Within r2SCAN+rVV10, YSc3Pd4 [P4/mmm] is found to have a calculated E_g of 0.00 eV.
L12 titanium trialuminide [Pm-3m] (uniaxial strain ε = +0.5% along [110]) was studied in DFT-LDA, where its calculated E_g equals 0.00 eV. Experiment gives unstrained TiAl3 (phase not stated) a band gap of 0 eV (metallic, no gap).
Hf3Te2SeH3I3 [Cm] was studied in r2SCAN+D3(BJ), where its calculated E_g equals 1.80 eV.
NaAgS [F-43m] was studied in MGGAC, where its calculated E_g equals 1.10 eV.
Sc3S4 [I4/mmm] (biaxial ε_∥ = -0.8%, (100) plane) was studied in GGA-PBEsol, where its calculated E_g equals 0.00 eV.
Within GGA-PBEsol, PbAg2SrGe [Imm2] (in the SrAg2GaGe lattice) is found to have a calculated E_g of 0.00 eV.
GeGa2O4 [Ama2] (biaxial ε_∥ = -2%, (010) plane) was studied in HSE12, where its calculated E_g equals 5.07 eV.
Within TPSS, GaIn4As3P2 [R3m] is found to have a calculated E_g of 0.00 eV.